[transition-state theory on RPBE//r2SCAN+rVV10] α-cristobalite SiO2(101) with 4.9 single Si-OH groups per nm², reaction O-AlEt2* + O3 → O-AlEt(CH2CH2-OOOH)* (oxidant's insertion; following O-H* + AlEt3 → O-AlEt2* + C2H6; the grafted Al is bonded to one O and one OH of the surface), surface supercell of 1.63 nm² (remark: not checked against measurements; a higher saddle may lie on the way; a lower path may exist; a spin crossing wasn't calculated; a structure isn't fully relaxed; an electron probably moves on adsorption; its electronic state is in doubt; one determinant describes ozone poorly; the surface has already gained unpaired spins): log10 of the rate constant of crossing the barrier in s⁻¹ (from the adsorbed state, 100 °C) = 4.2, log10 of the rate constant of crossing the barrier in s⁻¹ (from the adsorbed state, 200 °C) = 5.7, log10 of the rate constant of crossing the barrier in s⁻¹ (from the adsorbed state, 300 °C) = 6.7, log10 of the rate constant of crossing the barrier in s⁻¹ (from the adsorbed state, 400 °C) = 7.4
[transition-state theory on r2SCAN+rVV10] β-Si3N4(0001) with 6.0 NH2 and 6.0 NH per nm², etch step (*N)2GeF2 + HF(g) + H2O(g) → (*N)GeF3···*NH + H2O(g) (HF adding across the Ge-N back bond, with H2O as the proton's relay; once the site has reacted with 1 HF; Ge in place of the reacting Si atom; the site also has a dative bond to *NH2), 1.50 nm² cell (remark: this method missed its lab check on barriers; a higher saddle may lie on the way): log10 of the rate constant of crossing the barrier in s⁻¹ (from the adsorbed state, 25 °C) = -2.0, log10 of the rate constant of crossing the barrier in s⁻¹ (from the adsorbed state, 250 °C) = 4.3, log10 of the rate constant of crossing the barrier in s⁻¹ (from the adsorbed state, 600 °C) = 7.6